- reaction Ni(CH3N(CH3)CHCH(CH3)O)(dmap)* → Ni(dmap)* + CH3N(CH3)CHCH(CH3)O* on Ni/Si-terminated NiSi(111), dmap: 1-dimethylamino-2-propoxide: harmonic transition-state theory on r2SCAN+rVV10//rev-vdW-DF2 (remark: the same calculation in rev-vdW-DF2 missed its lab check on barriers; the saddle has no imaginary mode on a rigid slab; the barrier may be too low, as DFT didn't follow the whole path) log10 of the forward rate coefficient in s⁻¹ at 200 °C 9.6, log10 of the forward rate coefficient in s⁻¹ at 300 °C 10.2, log10 of the forward rate coefficient in s⁻¹ at 400 °C 10.6, log10 kb (s⁻¹ per site, unit coverages) at 300 °C -5.9
- ZrO2 (polar orthorhombic, No. 29) doped with Y and Nb on 6.25% and 6.25% of the cation sites respectively, epitaxial constraint: polar phase (001), biaxial strain -2%, orientation of lowest energy for this phase, 1 SQS, Zr28Y2Nb2O64: r2SCAN+rVV10 Bader charge of Y (average) 2.25 e, Bader charge of Zr (average) 2.69 e, Bader charge of Nb (average) 2.88 e, Bader charge of O (average) -1.34 e
- the aqueous cleavage of the Si-N bond of Si(NH2)2F-NHSiH3 (a cluster model of silicon nitride) by NH2O⁻, 3 further explicit waters, etchant at 1 mol/L, associative path: LC-ωPBE-D3(BJ)/SMD//B3LYP-D4 (remark: this method missed its lab check) Int3 adduct free energy vs. free reactants (25 °C) 4.7 kJ mol⁻¹, relative Gibbs energy of TS4 (hydrogen transfer, 25 °C, separated reactants taken as zero) 29.6 kJ mol⁻¹, ΔG(separated reactants → adduct Int4) at 25 °C 28.7 kJ mol⁻¹, relative Gibbs energy of the post-reaction complex (25 °C, separated reactants as zero) -33.9 kJ mol⁻¹
- In4PbBi3 (I4/mcm), crystal structure from r2SCAN: r2SCAN with spin–orbit coupling (remark: without dispersion, so weakly bound layers or chains may lie too far apart) (ρ₀λ)_a, constant mean free path 29.8 ×10⁻¹⁶ Ω m², resistivity–mean free path product for transport along c, constant-λ approximation 61.8 ×10⁻¹⁶ Ω m², ratio λ/⟨σ⟩ of mean free path to direction-averaged conductivity (constant λ) 36.0 ×10⁻¹⁶ Ω m²
- amorphous In-Ga oxide (In:Ga = 1:1), In atom (bonded to 6 O; 3.39 Å from the defect) at interstitial H (charge -1; as a hydroxyl; nearest metals Ga at 2.4 Å, In at 2.6 Å, Ga at 2.9 Å, Ga at 3.0 Å and Ga at 3.1 Å): HSE06 on r2SCAN geometries (remark: such values missed their lab check, which had only other elements; a learned potential made the glass; metals trap two of the electrons, and in HSE06 such forms are almost never as stable as charge +1; includes a lasting rearrangement of the glass) quadrupole coupling constant C_Q of ¹¹⁵In -195 MHz
- F_O in amorphous In-Ga-Zn-O (In:Ga:Zn = 4:2:3), parent site O, CN = 4: Zn 1.94 Å, In 2.12 Å, In 2.24 Å, In 2.28 Å, Fermi level: CBM, references: ½F2, ½O2: DD-PBE0 (remark: a learned potential made the glass; not checked against measurements; one site in one model) defect formation energy E^f[X^q] for q = +1 -0.74 eV, defect formation energy E^f[X^q] for q = -1 -0.55 eV
- isolated system of one neutral iron atom and one neutral ruthenium atom, lowest state found, impact parameter b = 0, vs. Ecm: scalar-relativistic MP2 (remark: not checked against measurements; less sure, as one determinant describes the pair poorly) distance of closest approach r0 at E = 100 eV 0.999 Å
- rhombohedral yttrium oxyfluoride, S_F defect: DD-RSH-CAM (remark: a further charge may be stable; this method missed its lab check) most positive thermodynamically stable charge state 5 e, lower end of the stable charge-state range -1 e
- amorphous In-Ga-Zn oxide (In:Ga:Zn = 4:1:1), In atom (bonded to 6 O at 2.11 to 2.29 Å), defect-free, quenched sample 2: HSE06 on r2SCAN geometries (remark: such values missed their lab check, which had only other elements; a learned potential made the glass) quadrupole coupling constant C_Q of ¹¹⁵In -128 MHz
- TiN(111) covered by 2/3 ML O + 1/3 ML OH, both on the N sites that continue the bulk lattice, N atom (in F2N; bonded to 2 F, and to Ti of the surface) of reacted NF3 (split into F2N (on Ti) and F (on Ti)), adsorbed at an areal density of 1.08/nm²: r2SCAN ΔSCF on r2SCAN+rVV10 geometries (remark: not checked against measurements; an idealized termination; other products may be lower) N 1s binding energy shift relative to N bonded to 3 F in gas-phase NF3, with the work function of the adsorbate-free surface added -9.97 eV, initial-state component of the N 1s XPS chemical shift with respect to N coordinated by 3 F in gaseous NF3, after addition of the adsorbate-free substrate's work function -5.03 eV, final-state (FS) term of the N 1s CLS (ref. N bound to 3 F in NF3 gas, adsorbate-free surface WF added) -4.94 eV
- NiAl (nickel monoaluminide) (Pm-3m), surface step with line direction [001] on the (110) plane, one-layer step without reconstruction, taken from a (210) vicinal with 6.1 Å terraces, most stable PBEsol edge at the centre of the chemical potential window, lowest coordination at Al (CN 8), 0.5 more Al per period along the step than bulk and terraces account for: DFT-PBEsol (remark: the same calculation in r2SCAN+rVV10 missed its lab check) E_step per period (μ halfway between the pure-element limits) 329 meV, formation energy per unit length of step edge (chemical potentials centered between the pure-element bounds) 114.8 meV/Å, step formation energy per period in the Ni-rich limit (μ_Ni of pure Ni) 668 meV, step formation energy per period in the Al-rich limit (μ_Al of pure Al) -11 meV
- one Mg adatom on unsupported graphene with a double vacancy whose 4 dangling bonds are each capped by one H: RPBE on r2SCAN+rVV10 geometries (remark: the same calculation in r2SCAN+rVV10 missed its lab check) Eb at the lowest-energy site, relative to the free atom (positive = bound) -0.06 eV, transition-state energy for penetration relative to the free atom 1.92 eV, energy at the most stable site relative to an adatom on the pristine sheet 0.01 eV, transition-state energy for passing through the sheet, relative to an adatom on the pristine sheet 1.87 eV
- elementary step *SiCl2OC(CH3)(CHC(CH3)(O)) → *SiClOC(CH3)(CHC(CH3)(O)) + *Cl on the Si termination of IrSi(011) (cell axes b < a < c): r2SCAN+rVV10//rev-vdW-DF2 (remark: not checked against measurements) reaction energy with each species adsorbed separately -1.13 eV
- clean GaP(001)-2×4 with mixed dimers, reaction Zn(CH3)2(g) → ZnCH3* + CH3* (dissociative adsorption; ZnCH3 goes to the P atom and CH3 to the Ga atom) at the two atoms of one dimer (bare Ga and bare P), 2.36 nm² cell: r2SCAN+rVV10 (remark: not checked against measurements) binding energy before reaction (negative if bound) -0.58 eV, reaction energy relative to the separated reactants -1.43 eV
- Pt (platinum) (Fm-3m), atomic O adsorbate on the (111)-oriented surface, O adsorbed at the close-packed B step (triangular microfacet) of unreconstructed stepped (332) with 12.8 Å wide terraces, coordinated to 2 edge Pt, one adsorbate every 8.3 Å along the step: DFT-PBEsol (remark: converged only to about 0.04 eV) ΔΦ relative to the clean surface 0.21 eV
- GaF3(01-12) (5-fold-coordinated site), reaction Ga* + 3 F* → Ga vacancy + GaF3(g) at a top Ga atom (originally bonded to 5 F), simulation cell with a 2.01 nm² cross-section parallel to the surface: ωB97M-V//r2SCAN+rVV10 (remark: not checked against measurements) desorption energy of the volatile etch product 4.55 eV
- Mo(110) surface with a 1/2 ML (2×1) oxygen overlayer in threefold sites, surface Mo atom (bonded to O and 10 Mo, and to In of the adsorbate; 1.1 Å below the adsorbate-free surface's top heavy atom) beside reacted InMe3 (split into CH3In (on Mo) and 2 × CH3 (on Mo)), adsorbed at an areal density of 0.89/nm²: r2SCAN+rVV10 (remark: other products may be lower) bond distance R(Mo–O) 2.06 Å, minimum bond distance r_min(Mo–Mo) 2.66 Å, longest Mo–Mo bond 3.23 Å, d(Mo–In_ads) 2.84 Å
- wurtzite GaN co-doped with Zn (16.7% of cation sites) and Hf (16.7% of cation sites), (0001)-oriented film at +2% biaxial strain, single Ga32Zn8Hf8N48 special quasirandom structure, monodomain: r2SCAN+rVV10 (remark: this method missed its lab check) clamped-film piezoelectric coefficient d33,f along the film normal 9.63 pm/V
- RhSi (rhodium silicide) (P213), suspended 1.16 nm diameter [110]-oriented nanowire, 54-atom Rh27Si27 repeat unit: DFT-r2SCAN average change in bond distances from the unrelaxed bulk cut to the optimized geometry -1.4 %, maximum wire width measured from nucleus to nucleus 10.7 Å
- thermal ALD cycle TiBr4 → purge → Al(CH3)3 → purge → H2 → purge for Al3Ti on the Al-terminated (110) surface of Al3Ti, doses: 10 Pa for 2 s then 100 Pa for 10 s then 100 Pa for 10 s, with 5 s purges: a mean-field microkinetic model on r2SCAN+rVV10//rev-vdW-DF2 (worse than guessing on published processes) (remark: this model missed its lab check; saturation is unsure, as dense layers rebuild the surface; no growth of Al3Ti, with solid TiC favoured; that may be false, as this functional puts deposition too far uphill; the outcome rests on a by-product's vapour pressure, which is very unsure) net number of Al atoms deposited per unit area per cycle at 200 °C 0.098 atoms/nm², net number of Ti atoms deposited per unit area per cycle at 200 °C 0.099 atoms/nm²
- CH3N(C)CH2CN(CH3)CH3 on the (111) surface of nickel: r2SCAN+rVV10//rev-vdW-DF2 (remark: the same calculation in rev-vdW-DF2 missed its lab check) formation energy relative to CH4(g), NH3(g) and H2(g) 6.67 eV
- Si3N4(0001) (β phase) covered by NH2 at 6.0 per nm² and NH at 6.0 per nm², etch step (*N)SiF3 + H2O(g) + H2O(g) → *NH + H2O(g) + SiF3(OH)(g) (H2O breaking the last Si-N back bond, with a second H2O as the proton's relay; once the site has reacted with 2 HF; the site also has a dative bond), simulation cell with a 1.50 nm² cross-section parallel to the surface: ωB97M-V//r2SCAN+rVV10 (remark: not checked against measurements; other bonds change too; the by-product is still bonded; the reference surface relaxed to a lower form) reaction energy from the separated reactants to the adsorbed products, before desorption -1.53 eV, total desorption energy of both gaseous products 1.37 eV
- HfO2 (hafnium oxide), recoil event initiated on the hafnium sublattice, monoclinic baddeleyite structure, axes a < b < c, β = 99°, bonded to 7 O, 192-atom cell at 0 K, kicked along [1 0.27 -0.19], 39° from pointing at a bonded neighbour, on a line that passes 0.9 Å from the O atom 4.3 Å ahead: r2SCAN molecular dynamics (remark: this method missed its lab check in oxides; may be off, as a trajectory didn't conserve energy well; the damage lies in a narrow window, as a stronger kick left none; from the kinematics of one head-on collision with a free atom) kinematic threshold energy Eth of incident H ions for any lasting lattice damage 510 eV, kinematic threshold energy Eth of incident He ions for any lasting lattice damage 133 eV, kinematic threshold energy Eth of incident B ions for any lasting lattice damage 52.9 eV, kinematic threshold energy Eth of incident F ions for any lasting lattice damage 32.8 eV, kinematic threshold energy Eth of incident Ar ions for any lasting lattice damage 19.1 eV, kinematic threshold energy Eth of incident As ions for any lasting lattice damage 13.7 eV
- clean Si(001)-2×1, calculated in a cell of four dimers, neutral C atom on Si's site, calculated in a cell of 1.18 square nanometers: r2SCAN+rVV10 (remark: its k-points omit Γ, so the gap may be too wide) theoretical gap of the thin slab with its surface states (with C in the top atomic layer) 0.44 eV, theoretical gap of the thin slab with its surface states (with C in the second atomic layer) 0.27 eV